TiV2Mo (F-43m) was studied in PET-OMat-S (machine-learned potential), where its lowest optical phonon at the zone centre (negative if imaginary) equals 164.1 cm⁻¹.
Within HLE17, monoclinic Ca2AlSbO6 (C2/m) (remark: doubtful) is found to have a hole mass (harmonic mean over directions) of 1.825 m_e.